Computed values

formula  space group  method  reflectance at 450 nm [%]  reflectance at 550 nm [%]  reflectance at 633 nm [%]  reflectance at 650 nm [%]
Nb6WIn  Pm-3  DFT (r2SCAN)  60  63  62  63
Y5Ni6  Cmmm  DFT (r2SCAN)  56  59  61  61
Gd2Zn6Ge3  P-62m  DFT (r2SCAN)  60  60  57  57
Li2PtSi3  P63/mmc  DFT (r2SCAN)  55  54  54  55
Rh7Sb  Fm-3m  DFT (r2SCAN)  66  74  76  75
SrRh2Ga2  I4/mmm  DFT (r2SCAN)  51  49  60  62
MgZr2Ag  P4mm  DFT (r2SCAN)  57  61  64  64
Hg2UCl5  I4/mmm  r²SCAN+rVV10  22  39  39  39